Computed values

Tl$_{5}$Pd$_{3}$Sr$_{2}$ [Cmc2$_{1}$] by r2SCAN → formation energy per atom -0.43 eV atom⁻¹
LaVGe3 [P63/mmc] by r2SCAN+rVV10 → formation energy per atom -0.67 eV atom⁻¹
Pb$_{4}$As$_{3}$ [R-3m] by r2SCAN+rVV10 → formation energy per atom -0.09 eV atom⁻¹
HfScSb [P4/nmm] by r2SCAN+rVV10 → formation energy per atom -0.77 eV atom⁻¹
Zr$_{3}$Sc$_{4}$O$_{12}$ [P-1] by r2SCAN → formation energy per atom -3.78 eV atom⁻¹
Ag$_{2}$Mg$_{3}$Ba [Cmcm] by r2SCAN → formation energy per atom -0.15 eV atom⁻¹
orthorhombic Sr2Ge [Pnma] by HSE06 → formation energy per atom -0.58 eV atom⁻¹
TiCeLiO$_{4}$ [P4/nmm] by r2SCAN → formation energy per atom -3.29 eV atom⁻¹
ThMg [Pm-3m] by r2SCAN → formation energy per atom 0.09 eV atom⁻¹
Zr$_{2}$HfN$_{3}$ [P-3m1] by r2SCAN → formation energy per atom -1.93 eV atom⁻¹
ordered Ga$_{0.25}$Al$_{0.75}$N [Pm] by r2SCAN → formation energy per atom -1.38 eV atom⁻¹
NbZrC$_{2}$ [R-3m] by PBEsol → formation energy per atom -0.80 eV atom⁻¹
Au$_{2}$SiO$_{3}$ [Cmcm] by r2SCAN → formation energy per atom -1.28 eV atom⁻¹
NOF [P212121] by r2SCAN+rVV10 → formation energy per atom -0.51 eV atom⁻¹
GaNiY$_{2}$Si$_{5}$ [Amm2] by r2SCAN → formation energy per atom -0.50 eV atom⁻¹
B2 CdCa by r2SCAN → formation energy per atom -0.37 eV atom⁻¹
Sn$_{4}$SbSe$_{7}$ [Cm] by PBEsol → formation energy per atom -0.34 eV atom⁻¹
α-CaZn$_{2}$P$_{2}$O$_{8}$ by HSE06 → formation energy per atom -2.41 eV atom⁻¹
V$_{6}$Cu$_{7}$O$_{19}$ [P-1] by r2SCAN+U → formation energy per atom -1.75 eV atom⁻¹
Gd3As2Te [C2/m] by r2SCAN → formation energy per atom -1.74 eV atom⁻¹
Pd$_{4}$Li$_{3}$ [R-3] by r2SCAN+rVV10 → formation energy per atom -0.31 eV atom⁻¹
Lu3AlN2 [P63/mmc] by r2SCAN → formation energy per atom -1.44 eV atom⁻¹
K3Se5 [P1] by r2SCAN → formation energy per atom -0.85 eV atom⁻¹
In$_{12}$CuLi$_{6}$ [R-3] by r2SCAN+rVV10 → formation energy per atom -0.18 eV atom⁻¹